{"compound": "WNbS3Se", "space_group": "P2_1/m", "method": "HSE06+D3(BJ)", "theoretical VBM–CBM gap [eV]": 0.00}
{"compound": "Hf3Zr3Ga2O2", "space_group": "Cm", "method": "HSE06", "theoretical VBM–CBM gap [eV]": 0.00}
{"compound": "PtIn", "space_group": "Pm-3m", "method": "r²SCAN", "electronic density of states near the Fermi level (within about 0.4 eV) [states/eV per atom]": 0.332}
{"compound": "La2HfO5", "space_group": "C2/c", "system": "neutral Hf interstitial, 48-atom cell", "method": "r2SCAN+D3(BJ)", "remark": "doubtful: differences from other cells or methods may come from unequal k-meshes, smearings or other settings", "maximum spin magnetic moment on a single atom [μ_B]": 0.408}
{"compound": "CrCu4Se4", "space_group": "I-42m", "system": "Cu(Se)[0], 36-site supercell", "method": "HSE06", "total magnetization of the cell [μ_B]": 9, "maximum spin magnetic moment on a single atom [μ_B]": 3.382}
{"compound": "C15 Cr2Ta", "system": "Au(Ta), 1/8 substitution", "method": "r²SCAN", "cell length a [Å]": 6.879, "average distance from the dopant site to its 16 nearest neighbors [Å]": 2.873, "relative variation of the volume per atom [%]": -0.632}
{"compound": "Zn9Hf2Sc", "space_group": "C2/m", "method": "optB88-vdW", "electronic density of states near the Fermi level (within about 0.4 eV) [states/eV per atom]": 0.643}
{"compound": "ordered In0.75Al0.25P0.5As0.5", "space_group": "C2", "system": "V(Al)[0], 32-site supercell", "method": "r²SCAN", "mean outward displacement of first-shell atoms from the defect site [Å]": -0.162, "largest host-atom relaxation distance [Å]": 0.243}